DFT results

According to r2SCAN+rVV10, fluorinated anatase TiO2(001), with 4.7 terminal F per nm², after adsorbing 4.7 HF per nm² (1.28 nm² cell) (remark: a rebuilt layer, which a real surface needn't reach) has a HOMO level of the slab's upper half relative to vacuum of -8.09 eV and a conduction band edge of the slab's upper half on the absolute (vacuum) scale of -5.39 eV.
According to r2SCAN+rVV10, a rearranged form of hydroxylated tetragonal SrTiO3(001), SrO-ended, with OH that bridge two Sr and lattice OH, after replacing 5.0 OH per nm² by Cl (1.21 nm² cell) (remark: a rebuilt layer, which a real surface needn't reach) has a HOMO level of the slab's upper half relative to vacuum of -6.57 eV and a conduction band edge of the slab's upper half on the absolute (vacuum) scale of -3.95 eV.